AuCuSb [F4̄3m]; r2SCAN; enthalpy of formation: 0.06 eV per atom
SrCa3Hg2Ge2 [P-4m2]; SCAN; enthalpy of formation: -0.69 eV per atom